{"formula": "Y2NiAlO6", "sg": "P4/mmm", "case": "at a pressure of 4.5 GPa", "xc": "PBE", "remark": "doubtful", "net spin moment [μB/atom]": 0.0}
{"formula": "SnSi2CGe2", "sg": "Imm2", "xc": "PBE", "N(E) within ~0.2 eV of E_F [states/eV per atom]": 0.230}